First-principles data

Formula	Space group	Case	Functional	Remark	f component of the site's PAW-sphere spin magnetisation [electrons]
monoclinic ZrO2	P2_1/c, monoclinic	pair made of C replacing O and an O monovacancy, charge +1, spin 1/2, on the O site with 4 Zr at a mean 2.21 Å and the O site with 3 Zr at a mean 2.09 Å, about C1 symmetry, nucleus: Zr with 5 O at 2.05 to 2.18 Å and 1 C at 2.18 Å, 2.18 Å from the atom with the most spin	HSE06 hybrid DFT	this charge is never the stable one	0.001
monoclinic HfZrO4	Pc, monoclinic	O monovacancy, polar orthorhombic phase, Hf and Zr in alternate (001) planes, charge +1, spin 1/2, on the O site with 1 Hf and 2 Zr at a mean 2.11 Å, about C1 symmetry, nucleus: Zr with 6 O at 2.10 to 2.22 Å, with the most spin	HSE06 hybrid DFT	-	0.001